silicon (100) surface in the 2×1 reconstruction with one fluorine atom bonded to each dimer atom, surface Si atom (bonded to 3 Si, and to Si of the adsorbate; 1.5 Å below the adsorbate-free surface's top heavy atom) beside reacted Si2H6 (split into H4Si (with no bond to the surface) and FH2Si (with F from the slab, on Si)), adsorbed at a surface density of 0.85 × 10¹⁴ per cm² | r2SCAN on r2SCAN+rVV10 geometries (remark: other products may be lower) | Bader charge of Si (ground state): -0.03 e | Bader charge of Si (with the core hole, counting its charge): -1.48 e